Simulation summary

HSE06 run on (11-20) BiCoRbCl6 surface [P312], 13.4 Å film finished: IP = 7.44 eV
PBEsol run on (010) TaGaO4 surface [Pna21], 9.3 Å film finished: computed min. direct gap = 3.298 eV
optB86b-vdW run on (100) GaIrSc surface [Pnma], 9.5 Å film (remark: doubtful: it includes the strain energy of another functional's geometry) finished: E_surf = 1.70 J m-2
r2SCAN run on Pd2Ge [P31m], Sb at the Pd position (11-fold site), 1 in 18 finished: unit cell dimension a = 6.767 Å, lattice parameter c = 3.520 Å, ⟨d_NN⟩ (dopant site, 11-fold coordination) = 2.930 Å, per-atom volume change ΔV/V_0 = 2.961 %
r²SCAN+SOC run on (110) Ga2La3Ge4 surface [C2/m], 12.0 Å film finished: electron work function = 3.52 eV
SevenNet-0 (machine-learned potential) run on BaFeRhAs2 [I-4m2], (100) surface, 4.0 Å film finished: E_surf = 0.89 J m-2
GAM run on Mn2SrSb2 [P-3m1] finished: maximum site-projected spin moment = 4.202 Bohr magnetons
HSE06 run on Ga2Zn2CaBa [P-3m1], neutral Zn vacancy defect, 24-atom cell, from the pure elements (remark: doubtful: it includes the strain energy of another functional's geometry) finished: formation energy = 1.24 eV
N12 run on AgSc5Se8 [F-43m] finished: atomic volume = 24.5 Å³ per atom
SCAN+rVV10 run on Al5GaN3As3 [P1], neutral N vacancy defect (site 1 of 3), 24-atom cell finished: D(E) averaged from about 0.4 eV below to about 0.4 eV above E_F = 0.125 states/eV per atom
PET-OMAD-S (machine-learned potential) run on ordered Zr3In0.25Al0.75 [P4/mmm], neutral Zr vacancy defect (site 3 of 5), 32-atom cell, from the pure elements finished: formation energy = 2.11 eV
HISS run on BiCu7O12 [Im-3], neutral C in an interstitial position, 40-atom cell finished: D(E) averaged from about 0.4 eV below to about 0.4 eV above E_F = 0.170 states/eV per atom